Calculated properties

According to DFT (r2SCAN), monoclinic Al₆As₅P (C2) has a heat of formation of -0.65 eV/atom. According to DFT (PBEsol), a (10-10) slab of hexagonal hafnium nitride (P6₃/mmc) (8.1 Å thick film) has a work function Φ of 3.85 eV. Experiment gives HfN (Fm-3m) a work function of 3.7 eV.